Si(111), with one H on each top Si atom, etch step I(g) → I (on the site's own Ge), with the surface's Ge-I parted (the first reaction of I• near the Ge-Si back bond of (*Si)GeI3), 1.15 nm² cell
functional: transition-state theory on HSE06-D3(BJ)//r2SCAN+rVV10
remark: this method missed its lab check on barriers; a barrierless path may exist; another bond may react more easily; its electronic state is in doubt; semilocal DFT tends to lower or remove radicals' barriers; without the halogen atom's spin-orbit coupling
log10 of the rate of passing over the activation barrier in s⁻¹ per available site, gas reactant at 1 Torr, 250 °C: 0.1
log10 of the rate of passing over the activation barrier in s⁻¹ per available site, gas reactant at 1 Torr, 600 °C: 1.7

Mo(C₆H₆)* on O-precovered Mo(110), 10.7 O nm⁻², lateral cell area: 1.12 nm²
functional: rev-vdW-DF2
remark: the layer has a lower arrangement that the search missed
shortest Mo-Mo bond length at the adsorbate/surface interface: 2.55 Å
longest intra-adsorbate Mo-C bond length: 2.39 Å
maximum C-C bond length within the adsorbate: 1.43 Å

the gas-phase ion-pair formation e⁻ + BMe2(iPr) → BMe(iPr)⁺ + CH3⁻ + e⁻
functional: ωB97M-V//ωB97X-D3(BJ)
remark: not checked against measurements
thermochemical threshold Eth(0 K): 10.14 eV

a-SiO₂ with an OH site density of 4.1 sites/nm², reaction [C2H3O2]* + AlMe3 → Me* + [C2H3O2]AlMe2 (AlMe3 = trimethylaluminium) at a full inhibitor layer of acetic acid (bound by AcOH + OH* → C2H3O2* + H2O; 3.4 per nm²), surface cell area 1.45 nm², p = 10 Pa
functional: transition-state theory on rev-vdW-DF2//r2SCAN+rVV10
remark: not checked against measurements; from a constrained structure, not a true saddle; one patch of a glass that a learned potential made; the slab has a lower form; with estimated vibrations
log10 of the site-normalized net reaction rate in s⁻¹ at 150 °C, with competing channels neglected: -3.3
log10 of the site-normalized net reaction rate in s⁻¹ at 250 °C, with competing channels neglected: -3.0
log10 of the site-normalized net reaction rate in s⁻¹ at 350 °C, with competing channels neglected: -2.7

gaseous AlMe2(OiPr), name: isopropoxodimethylaluminium (DMAI)
functional: ωB97M-V without VV10//ωB97X-D3(BJ)
remark: not checked against measurements
mean electronic polarisability at zero frequency: 13.9 Å³

conversion of molecularly adsorbed O₂ to 2 surface-bound O atoms on Si-terminated MoSi₂(112) (tetragonal phase, preadsorbed O areal density 7.3 nm⁻²), lateral cell area: 1.24 nm²
functional: r2SCAN+rVV10//rev-vdW-DF2
remark: the same calculation in rev-vdW-DF2 missed its lab check on clean surfaces' barriers; the surface itself rearranges; the layer rearranges into a lower form than its reference; the layer has a lower arrangement that the search missed; counts from the reactant's rearranged layer; the top may be too high, as its layer is in a higher form than the reactant's; may include a further rebuilding of the surface
reverse barrier height, Eb,rev, from products at infinite separation on the surface: 6.76 eV

OH⁻-induced Si–Si bond breaking in SiH(OSiH₃)(SiH₃)–SiH₃ in water (cluster model for native silicon oxide), 3 added explicit waters, c(etchant) = 1 mol/L, along the associative path
functional: PBE0-D3(BJ)/SMD//B3LYP-D4
remark: this method missed its lab check; rough, as its top isn't a saddle
effective activation Gibbs energy at 25 °C (maximum rise above the lowest preceding minimum, reactants included): 37.0 kJ mol⁻¹
log10 of the Eyring rate constant per bond (s⁻¹) at 25 °C and 1 M etchant: 6.3

the gas-phase dissociative electron attachment e⁻ + MoCl3(NH2) → MoCl2(NH2)⁻ + Cl
functional: ωB97M-V//ωB97X-D3(BJ)
remark: not checked against measurements
thermochemical threshold Eth(0 K): 1.75 eV

the gas-phase reaction MoF6 + Si(NH2)4 → Mo(NH2)F5 + SiF(NH2)3, second reactant: a molecular model of an amino group; surface modeled: silicon nitride
functional: ωB97M-V//ωB97X-D3(BJ)
remark: not checked against measurements
298 K activation enthalpy for the singlet channel measured from the separated-reactant asymptote: 13.5 kJ mol⁻¹

a-HfO₂ with an OH site density of 6.7 sites/nm², (cyclopentadienyl)tris(dimethylamido)hafnium adsorbed on a full inhibitor layer of butylamine (bound by BuNH2 + OH* → C4H10N* + H2O; 4.2 per nm²), slab cell with a surface area of 1.19 nm²
functional: transition-state theory on HSE06-D3(BJ)//r2SCAN+rVV10
remark: not checked against measurements; one patch of a glass that a learned potential made; with estimated vibrations
Arrhenius E_des for intact molecular desorption at 250 °C: 0.73 eV
log10(k_des/s⁻¹) for molecular desorption at 150 °C: 10.4
log10(k_des/s⁻¹) for molecular desorption at 250 °C: 12.1

barium-doped ZrO₂, antipolar orthorhombic phase (Pbca), 3.12% of cation sites doped, 1.56% of oxygen sites vacant as compensation, Zr₃₁BaO₆₃ SQS supercell, one configuration, matched to the polar phase's (001) plane at 0% biaxial strain, own lowest-energy orientation
functional: r2SCAN
remark: not checked against measurements
shortest lattice parameter of the pseudocubic cell: 5.074 Å
intermediate pseudo-cubic cell parameter: 5.119 Å
maximum pseudocubic lattice parameter: 5.308 Å

CH₃CCHCCH₂* fragmentation step giving CH₃CCH* + CH₂C* on a RhAl(110) slab with an Al/Rh mixed termination
functional: optB88-vdW//rev-vdW-DF2
remark: not checked against measurements
energy of reaction with all species adsorbed separately: 0.26 eV